Computed values

ordered W₀.₅Mo₀.₅S₂ (No. 164), Bi replacing Mo (Bi_Mo), 1 in 8 / PBE+D3(BJ) (remark: doubtful) / net spin magnetisation per cell: 0.962 Bohr magnetons
SnGe₂SiO₈ (No. 5), Al replacing Ge (Al_Ge), 1 in 4 / rSCAN / net spin magnetisation per cell: 1 Bohr magnetons / maximum atom-resolved spin moment: 0.285 Bohr magnetons
CuAu-ordered GaP₀.₅As₀.₅, neutral Ga antisite on the As site (Ga_As), 32-atom cell / DFT-LDA (remark: doubtful) / net spin magnetisation per cell: 0.000 Bohr magnetons / maximum atom-resolved spin moment: 0.000 Bohr magnetons
Li2VAlO4 (Pmmn), neutral Li vacancy, 32-atom cell / r²SCAN+rVV10 / net spin magnetisation per cell: 7 Bohr magnetons / maximum atom-resolved spin moment: 1.311 Bohr magnetons
Cd₂Zn₃S₃Te₂ (No. 160), Sb replacing Te (Sb_Te) (site 2 of 2), 1 in 8 / DFT-LDA (remark: doubtful: the moment doesn't fit the electron count, so bands are partly filled on this k-mesh) / net spin magnetisation per cell: 0.556 Bohr magnetons / maximum atom-resolved spin moment: 0.240 Bohr magnetons
In₆SbAs₄P (No. 8), neutral Sb antisite on the In site (Sb_In) (site 4 of 4), 36-atom cell / GGA-PBEsol (remark: doubtful) / net spin magnetisation per cell: 0.217 Bohr magnetons / maximum atom-resolved spin moment: 0.032 Bohr magnetons
GaAlO3 (Cm), Ti substituting for Ga (4-fold site), 1 in 6 / GGA-PBEsol / net spin magnetisation per cell: 0.958 Bohr magnetons
KNaMg₂F₆ (No. 123), O replacing F (O_F) (2-fold site), 16.7% O / mBJ / net spin magnetisation per cell: 1 Bohr magnetons / maximum atom-resolved spin moment: 0.903 Bohr magnetons